V12O29 in Pm
functional: r2SCAN+U
ΔE_f: -2.30 eV/atom

C2Pr2Te in C2/c, #15
functional: Boltzmann equation in r2SCAN
wave-like tunneling fraction of the lattice thermal conductivity at 300 K calculated with r2SCAN: 4.94 %
mean relative phonon linewidth at 300 K (r2SCAN): 3.0 %